| Crystal | System | Functional | Remark | Result |
|---|---|---|---|---|
| gas-phase reaction SnH3(NEt2) → SnH2(NEt2) + H | - | CCSD(T)//PBE0-D3(BJ) | - | bond strength as the dissociation enthalpy at T = 298 K 301.0 kJ mol⁻¹ |
| the Σ37 (743)[-111] symmetric tilt grain boundary in bcc Nb | - | r²SCAN + Landauer transport | this method missed its lab check; may depend on the cell's size | ASR (area-specific resistance) 0.552 fΩ m²; electron reflection coefficient R (mean) 51.0 %; areal Landauer conductance 0.9229 ×10¹⁵ S/m² |
| aqueous conversion of [Bi(NH3)4(H2O)4]³⁺ (distorted dodecahedral, singlet) to [Bi(NH3)4]³⁺ (seesaw, singlet) | water in the balanced reaction taken as liquid | ωB97M-V/SMD//B3LYP-D4 with no outer waters | not checked against measurements | standard Gibbs energy change at 25 °C 5.5 kJ mol⁻¹ |
| a-InGaZnO4 cooled at a rate of 3 × 10¹² K/s | O atom (bonded to 2 In and 1 Ga; 3.86 Å from the defect) at interstitial H (charge -1; as a hydroxyl; nearest metals Ga at 2.4 Å, Zn at 2.6 Å, Ga at 2.6 Å, In at 2.7 Å and In at 2.9 Å) | LAK on r²SCAN geometries | such values missed their lab check; a learned potential made the glass; metals trap two of the electrons, and in HSE06 such forms are almost never as stable as charge +1; includes a lasting rearrangement of the glass | C_Q (e²qQ/h) of ¹⁷O 5.08 MHz |
| thermal (plasma-free) ALD of Mo on Mo(321), Mo(C6H6)2 + H2O chemistry | doses: 10 Pa for 2 s then 100 Pa for 10 s, with 5 s purges | a mean-field microkinetic model on rev-vdW-DF2 (worse than guessing on published processes) | this model missed its lab check; every site acts as a step edge in the model; the precursor already loosens a ligand as it lands; the model has no sink for the precursor's carbon, so any that stays limits growth; saturation is unsure, as dense layers rebuild the surface; self-limited growth | net Mo loading per cycle at T = 400 °C 1.3 atoms/nm² |
| the gas-phase dissociative electron attachment e⁻ + NHiPr → NiPr⁻ + H | parent molecule: isopropylaminyl radical | B2GP-PLYP-D3(BJ)//ωB97X-D3(BJ) | not checked against measurements | 0 K thermochemical threshold energy 3.32 eV |
| 2H-MoTe2 | Zr replacing Mo, each chemical potential set to the energy per atom of the pure element | DFT-HSE06 | a hybrid suits this metal reservoir poorly; not checked against measurements | defect formation energy with EF halfway between the VBM and CBM -1.45 eV; preferred defect charge q with the electron chemical potential at mid-gap -1 e; formation energy in the 0 charge state with the Fermi level at the valence band maximum -1.14 eV; formation energy in the -1 charge state with the Fermi level at the valence band maximum -0.84 eV; formation energy in the -2 charge state with the Fermi level at the valence band maximum -0.19 eV |
| clean (111) surface of copper in comparison with amorphous SiO2 bearing 4.1 OH per square nanometer | initial uptake of AlCl3 after the inhibitor (dimethylamino)trimethylsilane (100 Pa; a full layer wherever it stays), precursor supplied at 10 Pa | transition-state theory on r²SCAN+rVV10 (no better than guessing on published processes) | this method missed its lab check on sticking probabilities; first steps on ideal surfaces, not a film's selectivity; one patch of a glass that a learned potential made; the reference surface relaxed to a lower form; the slab has a lower form; this approach missed its lab check on selectivity; uptake on Cu(111) may be too high; uptake on SiO2 may be too high | log10 of the relative uptake rate on Cu(111) versus SiO2 at 150 °C 9.0 |